Calculated properties

## orthorhombic TiHfN(010) surface (space group Cmmm), film 3.7 angstroms in thickness
r²SCAN+rVV10 results
work function: 3.8 eV

## AuPdSn2 (space group P-3m1), (11-20) surface, 4.2 Å film
DFT-PBE results
work function: 4.3 eV

## tetragonal ZrHfN2(001) surface (space group I4_1/amd), film 6.8 angstroms in thickness
rev-vdW-DF2 results
work function: 2.6 eV

## AlAu2, (110) slab, thickness ~9 Å, Zn replacing the outermost Al atoms
DFT-PBE results
work function: 4.8 eV

## C49 HfSi2(001) surface (space group Cmcm), film 9.1 angstroms in thickness
DFT-r2SCAN results
work function: 4.4 eV
expt.: HfSi2 (Cmcm): work function = 4.51 eV (298 K)

## rhombohedral CaGeSi(11-20) surface (space group R3m), film 5.9 angstroms in thickness
DFT-PBE results
work function: 3.6 eV

## tetragonal NbP(110) surface (space group I4_1md), film 3.5 angstroms in thickness
DFT-PBE results
work function: 4.2 eV

## trigonal In4Li5(0001) surface (space group P-3m1), film 8.8 angstroms in thickness
DFT-r2SCAN results
remark: doubtful
work function: 2.9 eV

## hexagonal NbTaN2(11-20) surface (space group P-6m2), film 5.9 angstroms in thickness
DFT-PBEsol results
work function: 4.0 eV

## trigonal ZrTe2 (space group P-3m1), 2D form, 3 monolayers
DFT-r2SCAN results
work function: 5.0 eV

## L12 PtFe3(111) surface, film 8.5 angstroms in thickness
DFT-PBE results
work function: 4.6 eV

## WIr, (100) film, about 11 Å thick
DFT (LDA) results
work function: 5.3 eV

## MnP-type NiSi(001) surface, film 14.0 angstroms in thickness
DFT-r2SCAN results
work function: 4.5 eV
expt.: NiSi (Pnma): work function = 4.84 eV (approximate value)

## trigonal WHfCN(11-20) surface (space group P3m1), film 8.9 angstroms in thickness
DFT (LDA) results
work function: 4.0 eV

## β-Pt2Si(10-10) surface, film 16.9 angstroms in thickness
DFT-r2SCAN results
work function: 5.1 eV
expt.: Pt2Si (I4/mmm): work function = 5.6 eV (approximate mid-value of reported values)

## orthorhombic Pt2Mo(001) surface (space group Immm), film 16.5 angstroms in thickness
optB88-vdW results
work function: 5.7 eV